Simulation summary

According to r2SCAN+rVV10, HfCp(NMe2)3 adsorbed on 4H-SiC(0001), with one H on each top Si atom (adsorbed as the whole molecule, 1.02 per square nanometre) has a surface preparation energy (distortion to the adsorption geometry) of 0.00 eV, an adsorbate distortion energy of 0.03 eV, an interaction energy (E_int) of the distorted fragments, adsorbate and surface of -0.58 eV and a nonlocal correlation contribution to the adsorption energy (dispersion) of -0.56 eV.
According to HSE06, HfO2 in the polar orthorhombic Pca2_1 structure with La replacing 3.12% and Sc replacing 3.12% of the cations, charge-balanced by vacancies on 1.56% of the O sites (0 GPa, Hf30LaScO63 quasirandom supercell, single configuration) has a direction-averaged clamped-strain static permittivity of 21.4, a static relative permittivity ε_r along the long axis a at constant strain of 19.2, a constant-strain static dielectric constant, b-axis component of 22.3 and a low-frequency dielectric constant along [001], the polar axis, at constant strain of 22.7.
According to transition-state theory on r2SCAN+rVV10, MoOCl4 adsorbed on a full inhibitor layer of (dimethylamino)trimethylsilane (bound by SiMe3(NMe2) + H* → SiC3H9* + C2H7N; 2.8 per nm²) on amorphous SiO2 film surface with an areal OH density of 4.1/nm² (lateral cell area 1.45 nm², under 10 Pa of gas) (remark: not checked against measurements; one patch of a glass that a learned potential made; the slab has a lower form; with estimated vibrations) has a log10(equilibrium coverage) of the molecularly adsorbed species at 400 °C, as a fraction of sites and with reactions neglected of -9.9.
According to r2SCAN+rVV10, a free-standing (100) film of 2 cation layers cut from rutile (P42/mnm) TiO2 (bare) (remark: not checked against measurements; the film left that phase as it relaxed, and what it became depends on the search) has an average bond length of 2-fold coordinated surface O of 1.82 Å, an average Bader charge of surface O_2c of -1.04 e, an average bond length of 3-fold coordinated surface O of 2.02 Å and an average Bader charge of surface O_3c of -1.22 e.
According to rev-vdW-DF2, the reaction cyclo[CCCHCHCH]* → CCHCHCHC* on Mo(110) precovered with 10.7 O per nm² (slab cell with a surface area of 1.12 nm²) (remark: this method missed its lab check on clean surfaces' barriers; the layer rearranges into a higher form than its reference, and a lower one may exist; the layer has a lower arrangement that the search missed; the barrier may be far too high, as the path may not begin at the reactant's lowest pose) has a reverse activation barrier from the adsorbed product of 1.41 eV.
According to HISS, the Ir interstitial (Ir_i) in sapphire (Al2O3) (μ_tot(q = +3) = 0 μB, μ_tot(q = +2) = 1 μB, q = +2 in a metastable atomic configuration) (remark: the same atoms are lower as another defect; such values missed their lab check) has a vertical emission energy for radiative capture of an electron by the defect in charge state +3 of 2.19 eV, an optical ionization energy (vertical) for electron detrapping from charge +2 of 6.15 eV, a vertical optical emission energy, defect to valence band, charge +2 before capture of 3.29 eV and a vertical valence-band-to-defect transition energy, initial charge +3 of 7.25 eV.
At the r2SCAN+rVV10 level, SiHMe3 adsorbed on hydroxylated monoclinic HfO2(-111), with 2.3 terminal OH and 2.3 bridging OH per nm² (adsorbed as the whole molecule, 0.76 per square nanometre) (remark: not checked against measurements) shows an adsorbate binding energy E_b (more negative = stronger binding) of -0.80 eV.
At the ωB97M-V/SMD//B3LYP-D4 level, the aqueous cleavage of the Si-H bond of SiH(SiH3)2-H (a cluster model of silicon) by OH⁻ (2 further explicit waters, etchant at 1 mol/L, associative path) (remark: this method missed its lab check; rough, as its top isn't a saddle) shows a Gibbs free energy barrier at 25 °C (largest rise from the reactants or any preceding minimum) of 62.2 kJ mol⁻¹, a log10 k (Eyring, per bond, k in s⁻¹, 25 °C, 1 M etchant) of 1.9 and a base-10 logarithm of the second-order rate constant per bond in L/(mol·s) from the Eyring equation at 25 °C and infinite dilution of 1.9.